r2SCAN ΔSCF on r2SCAN+rVV10 geometries gives an O atom (bonded to C; one of 5 alike) of intact adsorbed dicobalt hexacarbonyl tert-butylacetylene on bare, unpassivated amorphous InGaZnO4 (coverage 0.86 per nm²) (remark: not checked against measurements; one small patch, and a learned potential made the glass; less sure, as electrons probably drifted into a level that the hole pulls down) a core-level O 1s binding-energy shift (relative to O bonded to C in gaseous CCTBA) of -0.05 eV and a final-state (screening) part of the O 1s shift (relative to O bonded to C in gaseous CCTBA) of -0.84 eV.